First-principles data

ωB97X-D3(BJ) predicts that the reactant complex for gas-phase oxidative addition of H2S to Ni(CO)3 to give NiH(SH)(CO)3 (S = 0) has a S-H distance (bond that the reaction breaks) of 1.34 Å, a S-H Mayer bond order (bond that the reaction breaks) of 0.97, a Ni-S distance (bond that the reaction forms) of 2.32 Å, a Ni-S Mayer bond order (bond that the reaction forms) of 0.46, a Ni-H distance (bond that the reaction forms) of 2.97 Å and a Ni-H Mayer bond order (bond that the reaction forms) of 0.00.